First-principles data

compound  symmetry  case  functional  result
rhombohedral ordered Mg₀.₂Zn₀.₈S  R3m  -  PET-OMat-S (machine-learned potential)  bulk modulus B 66 GPa
tetragonal YGaAl₂N₄  P4̄2m  shear strain of +3.6% between the [110] and [001] directions  TPSS  hole effective mass (harmonic mean over directions) 1.596 m_0
cubic Mo₄FeSe₈  F4̄3m  -  PBEsol  electronic density of states near the Fermi level (within about 0.4 eV) 0.722 states/eV per atom; spin polarisation in the vicinity of the Fermi level -15.48 %; largest single-site spin moment (m_max) 3.425 μ_B
alpha-Sr₃P₂O₈  -  (0001) biaxial strain, ε = -0.8%  mBJ  CBM effective mass 2.04 m_0